GGA-PBE predicts that tetragonal NaLuBiI in P4/mmm has a ΔE_f of -0.9 eV/atom.

rSCAN gives rhombohedral PbZnTe2 in R-3m (remark: doubtful: it includes the strain energy of another functional's geometry) a ΔE_f of -0.3 eV/atom.